Task: estimate the AM05 result for trigonal Ta$_{4}$Nb$_{5}$ (P$\bar{3}$m1) (remark: doubtful: it includes the strain energy of another functional's geometry).
Answer: formation energy 0.00 eV per atom